First-principles data

compound	symmetry	theory	result
MnPd4Zn3	Pmmm	r2SCAN	net moment 0.59 μB per atom
monoclinic C2H4NaO6P	P2/c, monoclinic	r²SCAN+rVV10	mean electron mass 5.40 electron masses
monoclinic K3Ac2BiS6	C2/m, monoclinic	r²SCAN+rVV10	electrons per atom (filled shells, K 3p) 6.0; band centre from the valence band top (filled shells, K 3p) -12.53 eV; electrons per atom (filled shells, Bi 6s) 2.0; band centre from the valence band top (filled shells, Bi 6s) -9.11 eV; electrons per atom (filled shells, Bi 6p) 2.1; electrons per atom (filled shells, Ac 6d) 1.8
K2PtCl6-type (NH4)2ReBr6	-	r²SCAN+rVV10	distance to the next valence band of its spin 0.18 eV
orthorhombic BaSr2Ga4	Immm, orthorhombic	r2SCAN	permittivity at 633 nm (ε1) -0.10; permittivity at 633 nm (ε2) 14
hexagonal V4SiC2P	P-6m2, hexagonal	r2SCAN	elastic constant (C11) 340 GPa; elastic constant (C12) 146 GPa; elastic constant (C13) 173 GPa; elastic constant (C33) 360 GPa; elastic constant (C44) 211 GPa
tetragonal Na5TbMo4O16	I4_1/a, tetragonal	r2SCAN	field gradient Vzz (Mo) -6.89 ×10²¹ V/m²; field gradient's asymmetry (Mo) 0.17; quadrupole coupling size (Mo) 3.67 MHz; highest NQR line (Mo) 1.09 MHz
monoclinic TlInF4	C2/c, monoclinic	r2SCAN	nearest neighbours (In–F) 2.03 Å; nearest neighbours (Tl–F) 2.57 Å
trigonal RbSrNpCl6	P-31c, trigonal	r²SCAN+U	magnetisation 0.14 T
AgVO2(SeO3)	Pbcm	r2SCAN	electrons per atom (filled shells, Ag 4d) 9.9; band centre from the valence band top (filled shells, Ag 4d) -1.37 eV; electrons per atom (filled shells, V 3d) 2.9; band centre from the valence band top (filled shells, V 3d) -4.31 eV; electrons per atom (filled shells, Se 4p) 2.1; band centre from the valence band top (filled shells, Se 4p) -5.35 eV
tetragonal Ga2AsS4	P4/nnc, tetragonal	r2SCAN	volume 22.6 Å³ per atom
rhombohedral MnAu6Zn8	R-3, rhombohedral	r2SCAN	elastic constant (C11) 142 GPa; elastic constant (C12) 91.0 GPa; elastic constant (C13) 83.3 GPa; elastic constant (C33) 176 GPa; elastic constant (C44) 15.2 GPa; elastic constant (C14) 0.6 GPa
Na3NpO4(O2)	P21/c	HSE06	theoretical band gap 2.54 eV
tetragonal Cs3Sn2Br5Cl2	I4/mmm, tetragonal	r²SCAN+rVV10	electrons per atom (filled shells, Cs 5p) 6.0; band centre from the valence band top (filled shells, Cs 5p) -9.22 eV; electrons per atom (filled shells, Sn 5s) 1.9; band centre from the valence band top (filled shells, Sn 5s) -6.12 eV; electrons per atom (filled shells, Sn 5p) 1.5; electrons per atom (filled shells, Br 4p) 5.5
tetragonal CaLa14Sc	P4/mmm, tetragonal	r2SCAN	nearest neighbours (La–La) 3.64 Å; nearest neighbours (La–Sc) 3.71 Å; nearest neighbours (Ca–La) 3.77 Å
monoclinic Cs3Ce2ScTe6	C2/m, monoclinic	r²SCAN+rVV10	field gradient Vzz (Sc) 0.23 ×10²¹ V/m²; field gradient's asymmetry (Sc) 0.50; quadrupole coupling size (Sc) 1.25 MHz; highest NQR line (Sc) 0.260 MHz